{"formula": "(104)-oriented tetragonal ordered RhIn0.75Ga0.25 surface", "sg": "#123", "case": "top layer Rh4In3Ga, then Rh4In3Ga", "xc": "r²SCAN", "specific surface energy [J/m2]": 1.26}
{"formula": "hexagonal Ga2S3", "sg": "P61", "case": "Ga on S's site, site 6a at 0.0 0.35 0.87, in the growth that favours it most", "xc": "r2SCAN with HSE06 band edges", "remark": "further charges may be stable", "formation energy at the VBM for charge state -3 [eV]": 10.17}
{"formula": "monoclinic NbAlO4", "case": "O vacancy hopping, ion charge: -2, path: the easiest", "xc": "HSE06 on a learned potential's paths", "diffusion barrier [eV]": 0.86}
{"formula": "(100)-oriented B-type Dy2O3 surface", "case": "top layer O, then Dy, from the bulk band edges", "xc": "r²SCAN", "remark": "4f levels left out", "CBM depth below vacuum [eV]": 1.06}
{"formula": "monoclinic C2H3KS3", "sg": "#14", "xc": "r2SCAN+rVV10", "layer height h from lowest to highest nucleus [Å]": 9.21, "repeat distance per layer in the bulk [Å]": 7.55, "distance of closest approach between atoms of different layers [Å]": 2.62}
{"formula": "orthorhombic Y2CaS4", "sg": "#62", "case": "Tb substituting for Ca", "xc": "HSE06", "remark": "further charges may be stable; 4f levels left out", "ε(1+/0) − Ev [eV]": 2.43, "donor ionization energy (1+/0) [eV]": 0.03}
{"formula": "D03 AlCu3", "case": "Sn in dilute solid solution", "xc": "r²SCAN", "remark": "it replaces Al; with a chemical potential of -0.61 eV for the replaced atom", "ΔH_sol (elemental solute reference) [eV]": 0.58}
{"formula": "tetragonal perovskite TiBaO3", "case": "Eu substituting for Ba", "xc": "r2SCAN with HSE06 band edges", "remark": "By its imaginary polar vibration the perfect crystal would distort at 0 K, and these numbers are for the undistorted form", "ε(1+/0) − Ev [eV]": 2.10, "donor ionization energy (1+/0) [eV]": 1.21, "acceptor ionization energy (0/1-) [eV]": 3.22, "Ec − ε(0/1-) [eV]": 0.09}
{"formula": "(100)-oriented orthorhombic GeTe surface", "sg": "#62", "case": "top layer Ge, then Te, from the bulk band edges", "xc": "HSE06", "E_vac − E_VBM [eV]": 4.48}
{"formula": "(101)-oriented tetragonal Cu2K3F7 surface", "sg": "#139", "case": "top layer half a layer of F, then CuF, F and K", "xc": "r²SCAN", "shift of the outer F atoms toward the vacuum, relative to the slab midplane [Å]": -0.10}
{"formula": "triclinic Ba3V2O18P4", "sg": "#2", "case": "C substituting for O, Wyckoff position 2i (0.05, 0.48, 0.13), chemical potentials set by the decomposition products", "xc": "r2SCAN with HSE06 band edges", "remark": "further charges may be stable", "defect formation energy at mid-gap [eV]": 4.88}
{"formula": "SrSn4", "sg": "Cmcm", "case": "(010) surface, ending in 2 Sn over Sr", "xc": "r²SCAN", "work function φ [eV]": 4.14}
{"formula": "tetragonal SnZn2SiP4", "sg": "#82", "case": "Sn vacancy defect", "xc": "r2SCAN with HSE06 band edges", "remark": "further charges may be stable", "ε(3-/4-) − Ev [eV]": 1.93, "Ec − ε(3-/4-) [eV]": 0.02}
{"formula": "HP2-SiS2", "case": "As substituting for Si, Wyckoff position 4e at (0.2, 0.13, 0.66)", "xc": "HSE06", "ε(1+/0) − Ev [eV]": 1.79, "donor ionization energy (1+/0) [eV]": 2.07, "acceptor ionization energy (0/1-) [eV]": 2.15, "Ec − ε(0/1-) [eV]": 1.71}
{"formula": "(010)-oriented orthorhombic Nb3TiB4 surface", "sg": "#25", "case": "top layer Nb2B2, then TiNbB2", "xc": "r²SCAN", "work function φ [eV]": 3.95}
{"formula": "orthorhombic Al2Ca2O5", "sg": "#69", "case": "Ca vacancy defect", "xc": "r2SCAN with HSE06 band edges", "remark": "further charges may be stable", "ε(1-/2-) − Ev [eV]": 1.40, "Ec − ε(1-/2-) [eV]": 3.76}
{"formula": "tetragonal Al2Pd5Y", "sg": "#139", "case": "Sc in dilute solid solution", "xc": "r²SCAN", "remark": "it replaces Y", "heat of solution ΔH_sol at the solubility limit [eV]": 0.08, "relaxation volume ΔV_rel [Å³ per solute atom]": -5.7}
{"formula": "ferroelectric orthorhombic ZrO2", "case": "Ca substituting for Zr, growth conditions giving the lowest defect formation energy", "xc": "r2SCAN with HSE06 band edges", "remark": "further charges may be stable", "defect formation energy at mid-gap [eV]": 0.15}
{"formula": "cubic ordered ZnSe0.25S0.75", "sg": "#215", "case": "N substituting for S, growth conditions giving the lowest defect formation energy", "xc": "r2SCAN with HSE06 band edges", "formation energy at the VBM for charge state +2 [eV]": 3.15, "formation energy at the VBM for charge state +1 [eV]": 3.03, "formation energy at the VBM for charge state 0 [eV]": 2.78, "formation energy at the VBM for charge state -1 [eV]": 3.08}
{"formula": "(010)-oriented orthorhombic Sn8Co2Sr surface", "sg": "#66", "case": "top layer half a layer of Sn, then 2 Sn and Sn", "xc": "r²SCAN", "average surface formation energy [J/m2]": 0.59, "average isotropic surface stress (positive = tensile) [N/m]": 0.8}
{"formula": "diamond-cubic Ge", "sg": "Fd-3m", "case": "Sn on Ge's site next to interstitial Li", "xc": "HSE06", "remark": "shallow levels aren't counted", "sole stable charge state q [e]": 1}
{"formula": "rhombohedral K2SnN6H12", "sg": "#148", "case": "K vacancy defect", "xc": "r2SCAN with HSE06 band edges", "remark": "further charges may be stable", "ZPL (e⁻ capture at q = 0) [eV]": 2.07, "reorganisation energy λ for electron capture by a centre of charge 0 [eV]": 1.38, "avg. phonon energy (e⁻ capture at q = 0) [meV]": 54, "lower bound on the electron–phonon coupling strength (Huang–Rhys S) for electron capture at defect charge 0": 25.7, "classical ΔEb for nonradiative electron capture at charge 0 [eV]": 0.09}
{"formula": "(001)-oriented tetragonal AlMg2AgTe4 surface", "sg": "#121", "case": "top layer half a layer of Mg, then 2 Te, from the bulk band edges", "xc": "HSE06", "E_vac − E_VBM [eV]": 6.83}
{"formula": "cubic spinel In2ZnS4", "case": "Sn substituting for In", "xc": "DD-RSH-CAM", "remark": "further charges may be stable", "ε(1+/0) − Ev [eV]": 2.40, "donor ionization energy (1+/0) [eV]": 0.37, "acceptor ionization energy (0/1-) [eV]": 2.48, "Ec − ε(0/1-) [eV]": 0.29}
{"formula": "rhombohedral ZrNBr", "sg": "#166", "case": "native Br interstitial, growth conditions giving the lowest defect formation energy", "xc": "r2SCAN+rVV10 with HSE06 band edges", "formation energy at the VBM for charge state +1 [eV]": 3.15, "formation energy at the VBM for charge state 0 [eV]": 5.23, "formation energy at the VBM for charge state -1 [eV]": 6.69}
{"formula": "(001)-oriented orthorhombic AlNb3C surface", "sg": "#63", "case": "top layer NbAl, then Nb", "xc": "r²SCAN", "work function φ [eV]": 4.19}
{"formula": "(010)-oriented orthorhombic In4CuEu surface", "sg": "#63", "case": "top layer half a layer of In, then In", "xc": "r²SCAN", "specific surface energy [J/m2]": 0.80}
{"formula": "GaAs", "case": "Se migration by the vacancy mechanism, zinc-blende, on As's site, paired with a vacancy of As, charge +2", "xc": "HSE06", "remark": "The guest and the vacancy have formal charges of one sign, so they may repel, and be kept together only by the definition; this method missed its lab check", "migration energy Em for 3D transport [eV]": 2.37}
{"formula": "CaAlTaO5", "sg": "C2/c", "case": "Li on Ca's site", "xc": "r2SCAN with HSE06 band edges", "N_unpaired (q = +2)": 1, "N_unpaired (q = +1)": 0.00, "N_unpaired (q = 0)": 1, "N_unpaired (q = -1)": 0.00}
{"formula": "CdS", "sg": "P63mc", "case": "interstitial Cd, in the growth that favours it most", "xc": "r2SCAN+rVV10 with HSE06 band edges", "formation energy at the VBM for charge state +2 [eV]": -1.41}
{"formula": "(101)-oriented L10 PdMn surface", "case": "top layer PdMn, then PdMn", "xc": "r²SCAN", "shift of the outer Mn atoms toward the vacuum, relative to the slab midplane [Å]": 0.03, "shift of the outer Pd atoms toward the vacuum, relative to the slab midplane [Å]": -0.06}
{"formula": "orthorhombic UCuCsTe3", "sg": "#63", "xc": "r2SCAN+rVV10", "magnetization M [μB/atom]": 0.00}